{"compound": "potassium hexafluoroarsenate(V)", "space_group": "R-3", "method": "r²SCAN+rVV10", "D_calc [g/cm³]": 3.59, "decomposition energy ΔEd (compound minus competing phases) [meV atom⁻¹]": -254, "cohesive energy [eV per atom]": 3.85}